According to r2SCAN on HSE06 geometries, the C_N–Be_Al pair in 2H-AlN (charge state -1, total spin 1/2, approximate point group C3v) has a spin population summed over all Al atoms of 0.06 electrons, a spin population summed over all Be atoms of 0.09 electrons, a spin population summed over all C atoms of 0.65 electrons and a spin population summed over all N atoms of 0.21 electrons.